Computed values

ordered MgSn0.5Ge2.5O4 (Pm) by DFT-PBE (remark: doubtful: it includes the strain energy of another functional's geometry) -> mixing enthalpy with respect to P21/m MgSn3O4 and P21/m MgGe3O4 0.599 meV atom⁻¹